Compound & Space group & Theory & Energy above hull [meV/atom] & Cohesive energy [eV/atom] & Density [g/cm³] & Formation energy with spin-orbit coupling [eV/atom] \\
\hline
KTlAs2O7 & P1 & r2SCAN meta-GGA & 0.0 & 3.98 & 4.85 & -1.375 \\